Computed values

r2SCAN+U run on Gd3O16V4Y in C222 finished: volume = 13.7 Å3/atom
r2SCAN+rVV10 run on TaS5 in P21/m, (001) surface finished: γ_surf = 0.15 J/m^2